| crystal | theory | result |
|---|---|---|
| hBN containing C_B defects at (1,-1) and (1,1) and C_N defects at (0,0) and (1,0) | Our DFT code (PBE) | zero-phonon line energy 1.955 eV; Huang–Rhys parameter S 2.60; dipole moment change on excitation 15.4 D; energy of the triplet above the ground state 1.54 eV |
| OV⁰ in 3C-SiC with back C at (−1, −1, 0)% strain | Our DFT code (r2SCAN) | zero-phonon line energy 1.444 eV; Huang–Rhys parameter S 1.58; excited-state radiative lifetime 18.9 ns |
| NV⁻ in diamond (ε = (0, 0, +1.5)%) | VASP (PBE, k-mesh) | zero-phonon line energy 1.797 eV; Huang–Rhys parameter S 2.34; excited-state radiative lifetime 32.6 ns; Stark difference dipole along z 2.44 D |
| OV⁰ in 3C-SiC with back C at (−2, −0.9, −2)% strain | ΔSCF r2SCAN | zero-phonon line energy 1.149 eV |